PBEsol predicts that V_Pd⁰ in pyrite-type palladium diselenide (simulation box of 24 atoms) has a mean outward relaxation of the nearest neighbours around the defect of -0.002 angstrom and a largest displacement of a host atom of 0.075 angstrom.
PBEsol predicts that Al_Ga⁰ in ordered Al₀.₅Ga₀.₅P (P4̄m2, tetragonal) (simulation box of 32 atoms) has a mean outward relaxation of the nearest neighbours around the defect of 0.005 angstrom and a largest displacement of a host atom of 0.005 angstrom.
PBE predicts that V_As⁰ (site 2 of 2) in Ga₃PAs₂ (P3m1, trigonal) (+0.5% equibiaxial strain in (0001) ∥ cubic {111}, supercell size: 24 atoms) has a mean outward relaxation of the nearest neighbours around the defect of -0.113 angstrom and a largest displacement of a host atom of 0.441 angstrom.
PBE+D3(BJ) predicts that V_S⁰ (site 1 of 3) in ordered SnS₁.₅Se₀.₅ (P3m1, trigonal) (simulation box of 24 atoms) has a mean outward relaxation of the nearest neighbours around the defect of 0.021 angstrom and a largest displacement of a host atom of 0.672 angstrom.
rev-vdW-DF2 predicts that a neutral Mo vacancy (site 2 of 2) in Mo2VReS8 (Pmm2) (24-atom cell) has a mean outward relaxation of the nearest neighbours around the defect of 0.016 angstrom and a largest displacement of a host atom of 0.131 angstrom.
r²SCAN gives Si_Ge⁰ (site 1 of 2) in ordered Ge₀.₇₅Si₀.₂₅O₂ (C2, monoclinic) (simulation box of 24 atoms) a mean outward relaxation of the nearest neighbours around the defect of -0.121 angstrom and a largest displacement of a host atom of 0.144 angstrom.
r²SCAN predicts that V_O⁰ (site 1 of 4) in MgZn₂O₃ (R3, rhombohedral) (simulation box of 24 atoms) has a mean outward relaxation of the nearest neighbours around the defect of -0.134 angstrom and a largest displacement of a host atom of 0.198 angstrom.
PBEsol gives V_Nb⁰ (next to 2 C and 4 N) in Nb₄CN₃ (Fmm2, orthorhombic) (simulation box of 24 atoms) a mean outward relaxation of the nearest neighbours around the defect of 0.107 angstrom and a largest displacement of a host atom of 0.142 angstrom.
PBEsol gives As_Ge⁰ in BeGePAs (R3m, rhombohedral) (simulation box of 28 atoms) a mean outward relaxation of the nearest neighbours around the defect of 0.056 angstrom and a largest displacement of a host atom of 0.063 angstrom.
PBEsol gives V_P⁰ in ordered Ga₀.₅Al₀.₅P₀.₂₅Sb₀.₇₅ (R3m, rhombohedral) (simulation box of 32 atoms) a mean outward relaxation of the nearest neighbours around the defect of -0.218 angstrom and a largest displacement of a host atom of 0.886 angstrom.
PBE predicts that a neutral Si vacancy (site 5 of 5) in SnSi5C6 (P3m1) (36-atom cell) has a mean outward relaxation of the nearest neighbours around the defect of 0.265 angstrom and a largest displacement of a host atom of 0.294 angstrom.
PBE gives V_Ga⁰ in Cu₂ScGaO₄ (P3̄m1, trigonal) (simulation box of 32 atoms) a mean outward relaxation of the nearest neighbours around the defect of 0.191 angstrom and a largest displacement of a host atom of 0.213 angstrom.
PBE gives V_Cl⁰ in rock-salt potassium chloride (simulation box of 32 atoms) a mean outward relaxation of the nearest neighbours around the defect of 0.027 angstrom and a largest displacement of a host atom of 0.027 angstrom.
r2SCAN+D3(BJ) gives V_S⁰ (site 2 of 4) in ordered W₀.₇₅Mo₀.₂₅S₂ (P6̄m2, hexagonal) (simulation box of 48 atoms) a mean outward relaxation of the nearest neighbours around the defect of -0.046 angstrom and a largest displacement of a host atom of 0.050 angstrom.
PBEsol predicts that V_As⁰ (site 1 of 3) in ordered AlP₀.₄As₀.₆ (Cm, monoclinic) (simulation box of 30 atoms) has a mean outward relaxation of the nearest neighbours around the defect of -0.293 angstrom and a largest displacement of a host atom of 0.381 angstrom.
r²SCAN gives V_Mg⁰ (site 1 of 2) in Mg₅ZnO₆ (P31m, trigonal) (simulation box of 36 atoms) a mean outward relaxation of the nearest neighbours around the defect of 0.218 angstrom and a largest displacement of a host atom of 0.263 angstrom.
PBE predicts that a neutral Cd-on-Zn antisite (site 2 of 3) in CdZnO2 (Cm) (36-atom cell) has a mean outward relaxation of the nearest neighbours around the defect of 0.188 angstrom and a largest displacement of a host atom of 0.201 angstrom.
PBEsol predicts that V_Ti⁰ in Ti₂AlN (P6₃/mmc, hexagonal) (simulation box of 32 atoms) has a mean outward relaxation of the nearest neighbours around the defect of 0.064 angstrom and a largest displacement of a host atom of 0.076 angstrom.
PBE+D3(BJ) predicts that S_W⁰ (next to 6 Se) in ordered WS₀.₅Se₁.₅ (P3m1, trigonal) (simulation box of 24 atoms) has a mean outward relaxation of the nearest neighbours around the defect of 0.030 angstrom and a largest displacement of a host atom of 0.199 angstrom.
PBEsol gives V_Ti⁰ in TiNbC₂ (P4/mmm, tetragonal) (simulation box of 32 atoms) a mean outward relaxation of the nearest neighbours around the defect of 0.074 angstrom and a largest displacement of a host atom of 0.081 angstrom.
PBEsol predicts that V_In⁰ (next to 3 As and 1 Sb) in In₂GaAsSb₂ (Pmn2₁, orthorhombic) (simulation box of 24 atoms) has a mean outward relaxation of the nearest neighbours around the defect of -0.387 angstrom and a largest displacement of a host atom of 0.736 angstrom.
PBE gives V_Zn⁰ (site 1 of 3) in ordered Mg₀.₂₅Zn₀.₇₅O (P3m1, trigonal) (simulation box of 32 atoms) a mean outward relaxation of the nearest neighbours around the defect of 0.188 angstrom and a largest displacement of a host atom of 0.295 angstrom.
PBEsol gives As_P⁰ in ordered Ga₀.₅Al₀.₅P₀.₅As₀.₅ (Pmm2, orthorhombic) (simulation box of 32 atoms) a mean outward relaxation of the nearest neighbours around the defect of 0.067 angstrom and a largest displacement of a host atom of 0.069 angstrom.
r²SCAN predicts that V_In⁰ in ordered In₀.₄Ga₀.₆Sb (C2, monoclinic) (simulation box of 30 atoms) has a mean outward relaxation of the nearest neighbours around the defect of -0.324 angstrom and a largest displacement of a host atom of 0.369 angstrom.
PBEsol gives a neutral Al vacancy in AgCuAl (Imm2) (27-atom cell) a mean outward relaxation of the nearest neighbours around the defect of -0.074 angstrom and a largest displacement of a host atom of 0.304 angstrom.
PBEsol predicts that Sc_Ta⁰ in scandium tantalate (ScTaO₄) (Cmmm, orthorhombic) (-1.6% biaxial strain in the (001) plane ({001} in the parent tetragonal cell), 24-atom supercell) has a mean outward relaxation of the nearest neighbours around the defect of 0.089 angstrom and a largest displacement of a host atom of 0.113 angstrom.
PBE predicts that V_Cd⁰ in D019 Mg₀.₇₅Cd₀.₂₅ (simulation box of 24 atoms) has a mean outward relaxation of the nearest neighbours around the defect of -0.016 angstrom and a largest displacement of a host atom of 0.023 angstrom.
PBE predicts that Ni_Si⁰ (10-fold site) in TiNiSi₄ (R3̄m, rhombohedral) (simulation box of 24 atoms) has a mean outward relaxation of the nearest neighbours around the defect of -0.024 angstrom and a largest displacement of a host atom of 0.105 angstrom.
r²SCAN gives V_O⁰ (next to 1 Ge and 2 Sn) in ordered Sn₀.₅Ge₀.₅O₂ (P2/c, monoclinic) (simulation box of 24 atoms) a mean outward relaxation of the nearest neighbours around the defect of -0.038 angstrom and a largest displacement of a host atom of 0.231 angstrom.
PBEsol gives Ge_Mg⁰ in ordered Mg₀.₅Zn₀.₅GeO₃ (R3, rhombohedral) (simulation box of 40 atoms) a mean outward relaxation of the nearest neighbours around the defect of 0.102 angstrom and a largest displacement of a host atom of 0.119 angstrom.
r²SCAN predicts that a neutral Pt-on-Sc antisite in CaScPt4 (F-43m) (24-atom cell) has a mean outward relaxation of the nearest neighbours around the defect of -0.017 angstrom and a largest displacement of a host atom of 0.209 angstrom.
r²SCAN gives V_Ga⁰ in gallium antimonide (GaSb) (P3m1, trigonal) (simulation box of 36 atoms) a mean outward relaxation of the nearest neighbours around the defect of -0.216 angstrom and a largest displacement of a host atom of 0.325 angstrom.